Computed values

Q: What does r2SCAN on HSE06 geometries give for La substituting for Hf neighboring Nb substituting for Hf (LaHf–NbHf) in baddeleyite-type HfO2 (charge +1, spin 1/2, about C1 symmetry, nucleus: Hf with 7 O at 2.03 to 2.28 Å, 2.21 Å from the atom with the most spin) (remark: the isotropic part lacks core polarization)?
A: The ¹⁷⁷Hf isotropic hyperfine parameter a_iso is -0.06 MHz and the ¹⁷⁷Hf anisotropic hyperfine parameter b (A∥ = a + 2b) is 2.82 MHz.